DFT results

- fluorinated m-HfO₂(1̄11), F areal density 18.3 × 10¹⁴ cm⁻², reaction Hf* + 4 F* + 3 Si(CH3)3(OCH3)(g) → Hf vacancy + HfF(OCH3)3(g) + 3 SiF(CH3)3(g) at a top Hf atom (originally bonded to 6 F; already out on the surface, 6.3 Å from its lattice site), on a reconstructed surface, cell area 1.31 nm²: ωB97M-V//r2SCAN+rVV10 (remark: r2SCAN+rVV10 missed its lab check on which materials etch; the surface has many rebuilt forms, and lower ones may exist; the surface is metastable, as it has a lower form) overall reaction energy per atom removed 2.28 eV
- amorphous HfOF2, reaction Hf* + 4 F* + 4 H2(g) → Hf vacancy + HfH4(g) + 4 HF(g) at a top Hf atom (originally bonded to 6 F), 1.39 nm² cell: RPBE//r2SCAN+rVV10 (remark: r2SCAN+rVV10 missed its lab check on which materials etch; one site of one small amorphous model) overall reaction energy per atom removed 9.70 eV
- GaF3(01-12) with one added GaF3 unit, reaction Ga* + 3 F* + Si(CH3)3(OCH3)(g) → GaF2(OCH3)(g) + SiF(CH3)3(g) at the added Ga atom (originally bonded to 6 F), 2.01 nm² cell: r2SCAN+rVV10 (remark: this method missed its lab check on which materials etch) overall reaction energy per atom removed 2.66 eV
- HfF4(-111), reaction Hf* + 4 F* + 3 Hhfac(g) → Hf vacancy + HfF(hfac)3(g) + 3 HF(g) at a top Hf atom (originally bonded to 6 F), 1.78 nm² cell: rev-vdW-DF2//r2SCAN+rVV10 (remark: r2SCAN+rVV10 missed its lab check on which materials etch) overall reaction energy per atom removed 2.09 eV
- β-ZrF₄(100) with one additional formula unit of ZrF₄, reaction Zr* + 4 F* + 3 Htfac(g) → ZrF(tfac)3(g) + 3 HF(g) (tfac = trifluoroacetylacetonate) at the added Zr atom (originally bonded to 6 F), surface unit cell of 1.54 nm²: RPBE//r2SCAN+rVV10 (remark: r2SCAN+rVV10 missed its lab check on which materials etch) overall reaction energy per atom removed 0.82 eV
- crystalline ScF₃ (Pm-3m), etch reaction ScF3(s) + THF(g) → ScF3(THF)(g): rev-vdW-DF2//r2SCAN+rVV10 (remark: only r2SCAN+rVV10 has a lab check's verdict) overall reaction energy per atom removed 1.85 eV
- (101̄0) LaCl₃ surface, reaction La* + 3 Cl* + 2 H2(g) → La vacancy + LaH2Cl(g) + 2 HCl(g) at a top La atom (originally bonded to 8 Cl), surface unit cell of 1.96 nm²: HSE06-D3(BJ)//r2SCAN+rVV10 (remark: r2SCAN+rVV10 missed its lab check on which materials etch) overall reaction energy per atom removed 9.87 eV
- crystalline NiF₂ (P42/mnm), etch reaction NiF2(s) + 2 HBr(g) → NiBr2(g) + 2 HF(g): r2SCAN+rVV10 overall reaction energy per atom removed 2.08 eV
- bulk SnF4 (I4/mmm), etch reaction SnF4(s) + CH3SH(g) → SnF3(SCH3)(g) + HF(g): r2SCAN+rVV10 overall reaction energy per atom removed 1.79 eV
- α-AlF3(01-12) at its fivefold site, reaction Al* + 3 F* + Htfac(g) → Al vacancy + AlF2(tfac)(g) + HF(g) (tfac = trifluoroacetylacetonate) at a top Al atom (originally bonded to 5 F), 1.92 nm² cell: ωB97M-V//r2SCAN+rVV10 (remark: r2SCAN+rVV10 missed its lab check on which materials etch) overall reaction energy per atom removed 4.41 eV
- (101̄4) MnCl₂ surface, reaction Mn* + 2 Cl* + Hacnac(g) → Mn vacancy + MnCl(acnac)(g) + HCl(g) (acnac = 4-iminopent-2-en-2-olate) at a top Mn atom (originally bonded to 5 Cl), surface unit cell of 1.58 nm²: RPBE//r2SCAN+rVV10 (remark: r2SCAN+rVV10 missed its lab check on which materials etch) overall reaction energy per atom removed 1.22 eV
- bulk Ni (Fm-3m), etch reaction Ni(s) + 2 CH3COOH(g) → Ni(CH3COO)2(g) + H2(g): RPBE//r2SCAN+rVV10 (remark: only r2SCAN+rVV10 has a lab check's verdict; a structure isn't fully relaxed; another spin state is close in energy) overall reaction energy per atom removed 1.30 eV
- HfO₂(1̄11) (monoclinic, chlorinated surface, 9.2 Cl/nm²), reaction Hf* + 4 Cl* + 3 Hacnac(g) → Hf vacancy + HfCl(acnac)3(g) + 3 HCl(g) (acnac = 4-iminopent-2-en-2-olate) at a top Hf atom (originally bonded to 4 O and 3 Cl), surface unit cell of 1.31 nm²: ωB97M-V//r2SCAN+rVV10 (remark: r2SCAN+rVV10 missed its lab check on which materials etch; includes the strain of a crowded layer; may include a rearrangement of the surface) overall reaction energy per atom removed 1.12 eV
- crystalline FeCl₂ (C2/m), etch reaction FeCl2(s) + 2 CH3CN(g) → FeCl2(CH3CN)2(g): rev-vdW-DF2//r2SCAN+rVV10 (remark: only r2SCAN+rVV10 has a lab check's verdict) overall reaction energy per atom removed 0.10 eV